Computed values

compound & space group & system & functional & remark & result \\
\hline
rhombohedral InGeSb$_2$ & R$\bar{3}$m & in the unit cell of InSnSb$_2$ & DFT (r2SCAN) & without LO-TO splitting & top zone-centre optical mode 117 1/cm \\
CaAg5Si & P4/mmm & - & SevenNet-l3i5 (machine-learned potential) & - & lowest zone-centre optic mode frequency (negative when imaginary) 33.70 1/cm \\
orthorhombic NbAsS & Immm & - & SevenNet-0 (machine-learned potential) & - & mean atomic volume 18 Å³/atom \\
beta-MoNi$_4$ & - & (001) biaxial strain, ε$_∥$ = +3%, ε$_⊥$ = 0 & DFT (r2SCAN) & - & density of states within about 0.2 eV of the Fermi energy 1.024 states/eV per atom; strain energy E$_s$ 30.91 meV per atom; average in-plane stress (tensile positive) 13.53 GPa \\
tetragonal BeHg$_4$Se$_5$ & I$\bar{4}$ & under biaxial strain of +2% in the (001) plane & DFT (PBEsol) & - & mean atomic volume 26 Å³/atom \\
tetragonal Sr$_2$Cu$_2$MgO$_2$Se$_2$ & I4/mmm & - & r²SCAN+rVV10 & - & hole eff. mass (directional harmonic avg.) 0.645 m0 \\
monoclinic CdZn$_3$TeSe$_3$ & Pm & - & DFT (PBEsol) & - & lowest zone-centre optic mode frequency (negative when imaginary) 43.34 1/cm \\
monoclinic Mg$_2$Cd$_2$STe$_3$ & Cm & - & DD-r²SCANH & - & calculated band-gap energy 2.6 eV \\
rhombohedral NaH$_3$N$_3$C$_3$O$_3$Cl & R3m & under biaxial strain of -0.75% in the (0001) plane & DFT (r2SCAN) & - & mean atomic volume 13 Å³/atom \\
monoclinic Ba$_3$Sr$_3$AsP$_2$Br$_3$ & Cm & - & DD-r²SCANH & - & calculated band-gap energy 2.6 eV \\
rhombohedral Zr$_2$InAs & R3m & - & HSEsol & - & calculated band-gap energy 0.0 eV \\
cubic MgV$_3$N & Pm$\bar{3}$m & - & vdW-DF & - & enthalpy of formation -0.4 eV atom⁻¹ \\
tetragonal K$_3$AuI$_2$ & I4/mmm & - & r²SCAN-L & - & enthalpy of formation -1.3 eV atom⁻¹ \\
cubic LaCu$_4$In & F$\bar{4}$3m & - & WC & - & v$_L$ (polycrystal) 4.300 km s⁻¹; transverse elastic wave velocity in the polycrystal 2.167 km s⁻¹; θ$_D$^el 285.0 K \\
tetragonal Na$_2$AgAsO$_4$ & I$\bar{4}$ & - & r²SCAN+D3(BJ) & - & enthalpy of formation -1.5 eV atom⁻¹ \\
stannite Cu$_2$HgSnS$_4$ & - & uniaxial [110] strain of -2% & PET-OMat-S (machine-learned potential) & without LO-TO splitting & top zone-centre optical mode 323 1/cm \\
CaAl4As4Se & R3m & - & hybrid DFT (HSE06) & - & enthalpy of formation -0.8 eV atom⁻¹ \\
hexagonal GaBNAs & P$\bar{6}$m2 & - & LC-ωPBE & - & calculated direct gap E$_g$,dir 4.349 eV \\
ZrPbPtS6 & P3m1 & - & r²SCAN+rVV10 & - & mean atomic volume 22 Å³/atom \\
K2AlH5 & P4/mmm & - & DFT (PBEsol) & - & mean atomic volume 15 Å³/atom \\
tetragonal LuSc$_3$N$_4$ & P4/mmm & - & hybrid DFT (HSE06) & doubtful & calculated direct gap E$_g$,dir 0.748 eV \\
trigonal LiCdSBr & P3m1 & - & DFT (PBEsol) & without LO-TO splitting & top zone-centre optical mode 365 1/cm \\
tetragonal Ga$_2$At$_3$ & I4$_1$/amd & under biaxial strain of -0.75% in the (110) plane & hybrid DFT (HSE06) & - & calculated band-gap energy 0.0 eV \\
monoclinic SnSiGe$_5$C & Pm & - & DFT (PBEsol) & - & ω$_{max}$(Γ) of the simulation cell 617.7 1/cm; mixing energy relative to SnSi$_6$C and SnGe$_6$C in the Pm structure 11.66 meV per atom \\